Calculated properties

According to PBE, Fe₃Al₃Se₄O₄ (space group R3m) has a magnetic moment per atom of 0.7 μB per atom.
According to PBE+D3(BJ), ScBP₂ (space group P3m1) has a density ρ of 3.490 g/cm³, a mean nearest-neighbor separation of 2.245 Å, an a-axis lattice constant of 3.286 Å, a unit-cell parameter c of 17.97 Å and an average first-shell bond length around the Sc site of 2.575 Å.